* ordered Rb<sub>0.5</sub>Li<sub>0.5</sub>Cl(100) (P4/nmm, No. 129), 7.1 Å thin film: HSE12s theoretical smallest direct gap 6.037 eV